Simulation summary

Crystal & System & Theory & Remark & Result \\
\hline
hydroxylated monoclinic HfO₂ (1̄11) facet with 2.3 terminal OH and 2.3 μ-OH groups per nm² & Cl atom (bonded to Ge, and to Hf of the surface) of intact adsorbed GeCl4, surface concentration Γ = 0.76 nm⁻² & PBEsol ΔSCF on r²SCAN+rVV10 geometries & not checked against measurements; at best metastable, as a reacted form is lower & core-level Cl 2p3/2 binding-energy shift (relative to Cl bonded to Ge in gaseous GeCl4) -2.73 eV \\
bare TiN(100) & Cl atom (bonded to W) of intact adsorbed WCl5, coverage 0.86 per nm² & r²SCAN ΔSCF on r²SCAN+rVV10 geometries & not checked against measurements; a charge-transfer final state, so the main line may lie higher; may include a change of magnetic state & core-level Cl 2p3/2 binding-energy shift (relative to Cl bonded to H in gaseous HCl, after adding the adsorbate-free surface's work function) -7.01 eV; final-state (screening) part of the Cl 2p3/2 shift (relative to Cl bonded to H in gaseous HCl, after adding the adsorbate-free surface's work function) -3.65 eV \\